{"compound": "CaLaCrTiO6", "space_group": "Pc", "method": "r2SCAN+U", "exothermicity of the reaction with ice [eV per molecule]": 0.09}
{"compound": "Mg3V2O8", "space_group": "Cmce", "method": "DD-r2SCANH", "calculated energy band gap [eV]": 6.31, "measured": "optical gap 3.85 eV (fundamental absorption boundary, optical absorption)"}
{"compound": "cristobalite-like GeSe2", "space_group": "I-42d", "method": "a calculation of effective masses (r2SCAN on HSE06+D3's structure, without spin-orbit coupling)", "m*_DOS,e [mₑ]": 0.86, "hole density-of-states effective mass [mₑ]": 0.67, "avg. m_h* [mₑ]": 0.66, "minimum CB to CB+1 separation ΔE_min around the CBM [eV]": 0.00, "electron effective mass in the lightest direction [mₑ]": 0.48, "effective electron mass m_n* in the direction of largest mass [mₑ]": 0.55}
{"compound": "RbAlF4", "space_group": "P-62m", "system": "(10-10) surface", "method": "r2SCAN+rVV10", "ionization potential (IP) [eV]": 7.68}